Task: estimate the r2SCAN with HSE06 band edges result for the B_Si defect in stillwellite-type LaSiBO5 (space group P3_1).
Answer: number of unpaired electrons in the +1 charge state 0.00, number of unpaired electrons in the 0 charge state 1 and number of unpaired electrons in the -1 charge state 0.00

Q: What does r2SCAN with HSE06 band edges give for a vanadium-on-Al antisite defect in tetragonal AlVO4 (space group I-4) (remark: further charges may be stable)?
A: The number of unpaired electrons in the +2 charge state is 0.00, the number of unpaired electrons in the +1 charge state is 1 and the number of unpaired electrons in the 0 charge state is 2.

Task: estimate the r2SCAN+rVV10 with HSE06 band edges result for Cd vacancy in MgCd2ZnTe4 (space group I-4) (site 2c at 0 0.5 0.25) (remark: further charges may be stable).
Answer: number of unpaired electrons in the +2 charge state 0.00, number of unpaired electrons in the -1 charge state 1 and number of unpaired electrons in the -2 charge state 0.00

Task: estimate the r2SCAN with HSE06 band edges result for the Vac_As defect in monoclinic Zn2Si2AsP3 (space group C2).
Answer: number of unpaired electrons in the +1 charge state 0.00, number of unpaired electrons in the 0 charge state 1 and number of unpaired electrons in the -1 charge state 0.00

Q: What does r2SCAN with HSE06 band edges give for the Al_Si defect in orthorhombic Ca4MgSi2N6 (space group Fddd) (remark: further charges may be stable)?
A: The number of unpaired electrons in the 0 charge state is 1 and the number of unpaired electrons in the -1 charge state is 0.00.

Task: estimate the r2SCAN+rVV10 with HSE06 band edges result for the Si_S defect in orthorhombic CsSmSiS4 (space group P2_12_12_1) (site 4a at 0.12 0.07 0.22).
Answer: number of unpaired electrons in the +2 charge state 0.00, number of unpaired electrons in the +1 charge state 1, number of unpaired electrons in the 0 charge state 0.00, number of unpaired electrons in the -1 charge state 1 and number of unpaired electrons in the -2 charge state 0.00

Q: What does r2SCAN+rVV10 with HSE06 band edges give for the Sn_Ga defect in monoclinic GaPoBr (space group P2_1/c)?
A: The number of unpaired electrons in the +1 charge state is 0.00, the number of unpaired electrons in the 0 charge state is 1 and the number of unpaired electrons in the -1 charge state is 0.00.

Task: estimate the r2SCAN with HSE06 band edges result for B vacancy in MgB2C2 (space group Cmce) (site 8f at 0 0.09 0.22) (remark: further charges may be stable).
Answer: number of unpaired electrons in the +3 charge state 0.00, number of unpaired electrons in the +2 charge state 1, number of unpaired electrons in the 0 charge state 1, number of unpaired electrons in the -1 charge state 2, number of unpaired electrons in the -2 charge state 1 and number of unpaired electrons in the -3 charge state 0.00